First-principles data

formula, case, functional, remark, result
overlayer of NH on Si-terminated C49-TiSi2(021) (a < c < b setting), 1.36 nm² of surface per periodic cell, r²SCAN+rVV10//rev-vdW-DF2, "not checked against measurements; the surface itself rearranges; a forced packing, past saturation", "adsorbate formation energy averaged over the layer, 16.2 nm⁻², with chemical potentials set by NH3(g) and H2(g) -0.29 eV"
an adlayer of CN on Ir(211), 1.09 nm² cell, r²SCAN+rVV10//rev-vdW-DF2, -, "average formation energy per adsorbate at a coverage of 0.9 nm⁻², relative to gas-phase CH4, NH3 and H2 1.70 eV; average formation energy per adsorbate at a coverage of 2.7 nm⁻², relative to gas-phase CH4, NH3 and H2 1.76 eV; average formation energy per adsorbate at a coverage of 4.6 nm⁻², relative to gas-phase CH4, NH3 and H2 2.07 eV; average formation energy per adsorbate at a coverage of 5.5 nm⁻², relative to gas-phase CH4, NH3 and H2 2.15 eV; average formation energy per adsorbate at a coverage of 6.4 nm⁻², relative to gas-phase CH4, NH3 and H2 2.27 eV; average formation energy per adsorbate at a coverage of 8.2 nm⁻², relative to gas-phase CH4, NH3 and H2 2.45 eV"
an adlayer of atomic Cl on Si-terminated NbSi2(10-12), 1.53 nm² cell, r²SCAN+rVV10//rev-vdW-DF2, "not checked against measurements; the surface itself rearranges; may be far too high, as forms that rebuild the surface were set aside", "average formation energy per adsorbate at a coverage of 12.4 nm⁻², relative to gas-phase Cl2 -1.72 eV"
atomic hydrogen adsorbed as a layer on Si-terminated Mo3Si(110), 1.35 nm² of surface per periodic cell, RPBE//rev-vdW-DF2, not checked against measurements; lies above a mixture of thinner and denser layers in rev-vdW-DF2, "average formation energy per adsorbate at a coverage of 3.0 nm⁻², relative to gas-phase H2 0.05 eV; average formation energy per adsorbate at a coverage of 5.9 nm⁻², relative to gas-phase H2 0.02 eV; average formation energy per adsorbate at a coverage of 8.9 nm⁻², relative to gas-phase H2 0.03 eV; average formation energy per adsorbate at a coverage of 11.8 nm⁻², relative to gas-phase H2 0.01 eV"
adlayer of atomic Si on Si-terminated IrSi(011) (axes b < a < c), 1.57 nm² of surface per periodic cell, rev-vdW-DF2, not checked against measurements; lies above a mixture of thinner and denser layers in rev-vdW-DF2, "adsorbate formation energy averaged over the layer, 5.1 nm⁻², with chemical potentials set by SiH4(g) and H2(g) -0.56 eV"
an adlayer of CHC on Si-terminated tetragonal MoSi2(112), 1.24 nm² cell, r²SCAN+rVV10//rev-vdW-DF2, "not checked against measurements; the surface itself rearranges; at best metastable in rev-vdW-DF2; a forced packing, past saturation; may be far too high, as forms that rebuild the surface were set aside", "adsorbate formation energy averaged over the layer, 14.5 nm⁻², with chemical potentials set by CH4(g) and H2(g) 4.55 eV"
MeC(NMe)2 adsorbate layer on Ru(10-15), "1.35 nm² cell, Me-amd: N,N'-dimethylacetamidinate", r²SCAN+rVV10//rev-vdW-DF2, not checked against measurements, "average formation energy per adsorbate at a coverage of 0.7 nm⁻², relative to gas-phase CH4, NH3 and H2 2.23 eV; average formation energy per adsorbate at a coverage of 1.5 nm⁻², relative to gas-phase CH4, NH3 and H2 2.48 eV; average formation energy per adsorbate at a coverage of 2.2 nm⁻², relative to gas-phase CH4, NH3 and H2 2.67 eV; average formation energy per adsorbate at a coverage of 3.0 nm⁻², relative to gas-phase CH4, NH3 and H2 2.80 eV; average formation energy per adsorbate at a coverage of 3.7 nm⁻², relative to gas-phase CH4, NH3 and H2 3.09 eV"
atomic hydrogen adsorbed as a layer on Al-terminated NiAl(100), 1.0 nm² of surface per periodic cell, RPBE//rev-vdW-DF2, not checked against measurements, "average formation energy per adsorbate at a coverage of 14.1 nm⁻², relative to gas-phase H2 -0.11 eV; average formation energy per adsorbate at a coverage of 16.1 nm⁻², relative to gas-phase H2 -0.08 eV; average formation energy per adsorbate at a coverage of 20.1 nm⁻², relative to gas-phase H2 0.01 eV; average formation energy per adsorbate at a coverage of 23.1 nm⁻², relative to gas-phase H2 0.06 eV"
adlayer of RuCp on Al-terminated RuAl(100), 1.61 nm² of surface per periodic cell, r²SCAN+rVV10//rev-vdW-DF2, "not checked against measurements; a forced packing, past saturation", "mean formation energy per adsorbate at 5.0 per nm², against Ru(s), CH4(g) and H2(g) 6.48 eV"
layer of Mo adatoms on the Mo(321) surface, 1.11 nm² of surface per periodic cell, optB88-vdW//rev-vdW-DF2, not checked against measurements, "average formation energy per adsorbed species at 0.9 per square nanometre, referred to solid molybdenum 0.50 eV; average formation energy per adsorbed species at 5.4 per square nanometre, referred to solid molybdenum -0.02 eV; average formation energy per adsorbed species at 10.8 per square nanometre, referred to solid molybdenum 0.00 eV; average formation energy per adsorbed species at 16.2 per square nanometre, referred to solid molybdenum 0.00 eV"
an adlayer of CoCp on Co(0001), 1.33 nm² cell, r²SCAN+rVV10//rev-vdW-DF2, not checked against measurements; at best metastable in rev-vdW-DF2; its magnetic state may differ from rev-vdW-DF2's, "mean formation energy per adsorbate at 3.8 per nm², against Co(s), CH4(g) and H2(g) 5.98 eV"
an adlayer of C2H5 on Al-terminated θ-CuAl2(001), 1.46 nm² cell, r²SCAN+rVV10//rev-vdW-DF2, not checked against measurements; the surface itself rearranges, "adsorbate formation energy averaged over the layer, 4.1 nm⁻², with chemical potentials set by CH4(g) and H2(g) 0.96 eV; adsorbate formation energy averaged over the layer, 4.8 nm⁻², with chemical potentials set by CH4(g) and H2(g) 0.95 eV; adsorbate formation energy averaged over the layer, 5.5 nm⁻², with chemical potentials set by CH4(g) and H2(g) 0.99 eV; adsorbate formation energy averaged over the layer, 6.2 nm⁻², with chemical potentials set by CH4(g) and H2(g) 1.11 eV; adsorbate formation energy averaged over the layer, 8.2 nm⁻², with chemical potentials set by CH4(g) and H2(g) 1.38 eV; adsorbate formation energy averaged over the layer, 8.9 nm⁻², with chemical potentials set by CH4(g) and H2(g) 1.54 eV"
"overlayer of N atoms on HfSi(210) (Si termination, b < c < a)", 1.07 nm² of surface per periodic cell, RPBE//rev-vdW-DF2, not checked against measurements; the surface itself rearranges; lies above a mixture of thinner and denser layers in rev-vdW-DF2, "average formation energy per adsorbate at a coverage of 9.4 nm⁻², relative to gas-phase N2 -0.65 eV"
an adlayer of CH3CH(CH2)CH3 on Al/Rh-terminated RhAl(110), 1.01 nm² cell, r²SCAN+rVV10//rev-vdW-DF2, not checked against measurements, "adsorbate formation energy averaged over the layer, 1.0 nm⁻², with chemical potentials set by CH4(g) and H2(g) 2.52 eV; adsorbate formation energy averaged over the layer, 3.0 nm⁻², with chemical potentials set by CH4(g) and H2(g) 2.48 eV; adsorbate formation energy averaged over the layer, 4.0 nm⁻², with chemical potentials set by CH4(g) and H2(g) 2.46 eV; adsorbate formation energy averaged over the layer, 4.9 nm⁻², with chemical potentials set by CH4(g) and H2(g) 2.74 eV; adsorbate formation energy averaged over the layer, 5.9 nm⁻², with chemical potentials set by CH4(g) and H2(g) 3.25 eV"
Co/Si-terminated CoSi2(110) with an adlayer of C atoms, 1.21 nm² of surface per periodic cell, RPBE//rev-vdW-DF2, not checked against measurements; the surface itself rearranges; lies above a mixture of thinner and denser layers in rev-vdW-DF2, "adsorbate formation energy averaged over the layer, 4.9 nm⁻², with chemical potentials set by CH4(g) and H2(g) 2.76 eV"
adlayer of MeCp on Al/Sc-terminated Al3Sc(111), 2.03 nm² of surface per periodic cell, optB88-vdW//rev-vdW-DF2, not checked against measurements, "adsorbate formation energy averaged over the layer, 0.5 nm⁻², with chemical potentials set by CH4(g) and H2(g) 4.82 eV; adsorbate formation energy averaged over the layer, 1.0 nm⁻², with chemical potentials set by CH4(g) and H2(g) 4.86 eV; adsorbate formation energy averaged over the layer, 1.5 nm⁻², with chemical potentials set by CH4(g) and H2(g) 4.89 eV; adsorbate formation energy averaged over the layer, 2.0 nm⁻², with chemical potentials set by CH4(g) and H2(g) 4.94 eV"
EtCp overlayer on the (111) face of nickel, 0.85 nm² of surface per periodic cell, optB88-vdW//rev-vdW-DF2, "not checked against measurements; a forced packing, past saturation", "adsorbate formation energy averaged over the layer, 4.7 nm⁻², with chemical potentials set by CH4(g) and H2(g) 6.65 eV"
adsorbed CH3C on the (111) surface of copper, 0.9 nm² of surface per periodic cell, r²SCAN+rVV10//rev-vdW-DF2, -, "adsorbate formation energy averaged over the layer, 1.1 nm⁻², with chemical potentials set by CH4(g) and H2(g) 2.94 eV; adsorbate formation energy averaged over the layer, 2.2 nm⁻², with chemical potentials set by CH4(g) and H2(g) 2.91 eV; adsorbate formation energy averaged over the layer, 3.3 nm⁻², with chemical potentials set by CH4(g) and H2(g) 2.89 eV; adsorbate formation energy averaged over the layer, 4.4 nm⁻², with chemical potentials set by CH4(g) and H2(g) 2.87 eV; adsorbate formation energy averaged over the layer, 5.5 nm⁻², with chemical potentials set by CH4(g) and H2(g) 2.94 eV; adsorbate formation energy averaged over the layer, 6.7 nm⁻², with chemical potentials set by CH4(g) and H2(g) 3.00 eV"
adsorbed atomic silicon on Si-terminated TaSi2(10-12), 1.53 nm² of surface per periodic cell, rev-vdW-DF2, not checked against measurements, "adsorbate formation energy averaged over the layer, 0.7 nm⁻², with chemical potentials set by SiH4(g) and H2(g) -0.34 eV; adsorbate formation energy averaged over the layer, 3.9 nm⁻², with chemical potentials set by SiH4(g) and H2(g) -0.45 eV; adsorbate formation energy averaged over the layer, 5.9 nm⁻², with chemical potentials set by SiH4(g) and H2(g) -0.38 eV; adsorbate formation energy averaged over the layer, 7.9 nm⁻², with chemical potentials set by SiH4(g) and H2(g) -0.32 eV; adsorbate formation energy averaged over the layer, 13.8 nm⁻², with chemical potentials set by SiH4(g) and H2(g) -0.15 eV"
an adlayer of iPr-amd on Co/Si-terminated CoSi(100), "1.56 nm² cell, iPr-amd: N,N'-diisopropylacetamidinate", optB88-vdW//rev-vdW-DF2, not checked against measurements, "average formation energy per adsorbate at a coverage of 0.6 nm⁻², relative to gas-phase CH4, NH3 and H2 4.46 eV; average formation energy per adsorbate at a coverage of 1.3 nm⁻², relative to gas-phase CH4, NH3 and H2 4.41 eV; average formation energy per adsorbate at a coverage of 1.9 nm⁻², relative to gas-phase CH4, NH3 and H2 4.72 eV"
C2H5C5H4 overlayer on Al–Co-terminated CoAl(110), 1.6 nm² of surface per periodic cell, rev-vdW-DF2, not checked against measurements; lies above a mixture of thinner and denser layers in rev-vdW-DF2, "adsorbate formation energy averaged over the layer, 3.1 nm⁻², with chemical potentials set by CH4(g) and H2(g) 5.99 eV"
adsorbed NH on the (211) surface of rhodium, 1.07 nm² of surface per periodic cell, optB88-vdW//rev-vdW-DF2, -, "adsorbate formation energy averaged over the layer, 13.1 nm⁻², with chemical potentials set by NH3(g) and H2(g) 0.47 eV; adsorbate formation energy averaged over the layer, 15.0 nm⁻², with chemical potentials set by NH3(g) and H2(g) 0.56 eV; adsorbate formation energy averaged over the layer, 16.9 nm⁻², with chemical potentials set by NH3(g) and H2(g) 0.71 eV"
adsorbed atomic silicon on Si-terminated Mo5Si3(110), 1.01 nm² of surface per periodic cell, RPBE//rev-vdW-DF2, not checked against measurements, "adsorbate formation energy averaged over the layer, 1.0 nm⁻², with chemical potentials set by SiH4(g) and H2(g) 0.18 eV; adsorbate formation energy averaged over the layer, 4.0 nm⁻², with chemical potentials set by SiH4(g) and H2(g) -0.13 eV; adsorbate formation energy averaged over the layer, 6.0 nm⁻², with chemical potentials set by SiH4(g) and H2(g) -0.12 eV; adsorbate formation energy averaged over the layer, 8.0 nm⁻², with chemical potentials set by SiH4(g) and H2(g) -0.05 eV; adsorbate formation energy averaged over the layer, 11.9 nm⁻², with chemical potentials set by SiH4(g) and H2(g) 0.01 eV; adsorbate formation energy averaged over the layer, 13.9 nm⁻², with chemical potentials set by SiH4(g) and H2(g) 0.06 eV"
CH adlayer on the Si-terminated NiSi2(111) surface, 1.15 nm² of surface per periodic cell, rev-vdW-DF2, not checked against measurements; the surface itself rearranges, "adsorbate formation energy averaged over the layer, 5.2 nm⁻², with chemical potentials set by CH4(g) and H2(g) 1.60 eV; adsorbate formation energy averaged over the layer, 9.5 nm⁻², with chemical potentials set by CH4(g) and H2(g) 1.64 eV; adsorbate formation energy averaged over the layer, 10.4 nm⁻², with chemical potentials set by CH4(g) and H2(g) 1.72 eV"